First-principles data

According to GGA-PBE, the (11-20) InAlO3 surface (R3c) (7.8 Å slab) has a CBM depth below vacuum of 4.84 eV.